Simulation summary

We ran DD-PBE0 on HSE06 geometries on C on O's site next to C on O's site in monoclinic ZrO2 in P21/c (charge -1, spin 1/2, on the O site with 4 Zr at a mean 2.21 Å and the O site with 3 Zr at a mean 2.09 Å, about C1 symmetry, nucleus: Zr with 6 O at 2.03 to 2.51 Å and 1 C at 2.26 Å, 2.26 Å from the atom with the most spin) (remark: hardly checked against measurements for such a metal; this charge is never the stable one; much of the isotropic part may be the PAW potential's error; the isotropic part is numerically unsure by about 3 MHz; the orbital term is left out, and may be large; the isotropic part lacks core polarization) and found that its isotropic hyperfine parameter a for zirconium-91 is 26.9 MHz.